Calculated properties

A neutral In-on-P antisite (site 1 of 3) in Al2In4P3As3 [P3m1] (supercell of 48 atoms) was studied in HSE06, where its calculated HOMO-LUMO energy gap ΔE_HL equals 0.000 eV.
Al substituting for Ge (site 6 of 9) in Ge9Si7 [R3m] (1 in 27) was studied in PBEsol, where its calculated HOMO-LUMO energy gap ΔE_HL equals 0.000 eV.
Within LDA, the neutral K vacancy (6-fold site) in SnK2Se3 [P-1] (supercell of 36 atoms) is found to have a calculated HOMO-LUMO energy gap ΔE_HL of 0.351 eV.
An As dopant on a Ge site in SnGeSi6 [P3m1] (1 in every 4 substituted) was studied in LDA, where its calculated HOMO-LUMO energy gap ΔE_HL equals 0.000 eV.
A Sb dopant on a Te site (next to 4 Cd) in Cd3Mg3Se4Te2 [P3m1] (1 in every 8 substituted) was studied in HSE06, where its calculated HOMO-LUMO energy gap ΔE_HL equals 0.000 eV.
A Ba dopant on a Cs site in ZnCs2S2 [Ibam] (1 in every 12 substituted) was studied in HSE06, where its calculated HOMO-LUMO energy gap ΔE_HL equals 0.000 eV.
The neutral Cd vacancy (site 1 of 7) in Cd7S2Te5 [R3m] (supercell of 42 atoms) was studied in PBEsol, where its calculated HOMO-LUMO energy gap ΔE_HL equals 0.000 eV.
The neutral F vacancy in potassium tetrafluorobromate(III) (KBrF4) [I4/mcm] (supercell of 24 atoms) was studied in HSE06, where its calculated HOMO-LUMO energy gap ΔE_HL equals 2.738 eV, its cell spin magnetic moment equals 1 Bohr magnetons and its largest local magnetic moment (spin contribution) equals 0.364 Bohr magnetons.
The neutral Se vacancy (site 1 of 2) in FeCu2SiSe4 [Fmm2] (supercell of 32 atoms) was studied in PBEsol, where its calculated HOMO-LUMO energy gap ΔE_HL equals 0.016 eV.
Within HSE06, a P dopant on a Te site (site 1 of 2) in Cd5Se3Te2 [Cm] (1 in every 6 substituted) is found to have a calculated HOMO-LUMO energy gap ΔE_HL of 0.000 eV.
Re substituting for Ga in Ga2Te5 [I4/m] (1 in 8) was studied in r2SCAN, where its calculated HOMO-LUMO energy gap ΔE_HL equals 0.123 eV.
Within HSE06, PdTl2FBr3 [Amm2] is found to have a calculated HOMO-LUMO energy gap ΔE_HL of 1.615 eV.
Within HSE06, a neutral Te interstitial in Pd2Te3Se [P2_1] (supercell of 24 atoms) is found to have a calculated HOMO-LUMO energy gap ΔE_HL of 0.000 eV.
Within PBEsol, a P dopant on an O site (3-fold site) in sodalite-type tetracalcium trialuminate (1 in every 26 substituted) is found to have a calculated HOMO-LUMO energy gap ΔE_HL of 1.002 eV.
ε-iron monosilicide was studied in rVV10, where its calculated HOMO-LUMO energy gap ΔE_HL equals 0.181 eV.
Ge substituting for As (site 1 of 2) in In2Ga2PAs3 [C2] (1 in 12) was studied in HSE06, where its calculated HOMO-LUMO energy gap ΔE_HL equals 0.000 eV.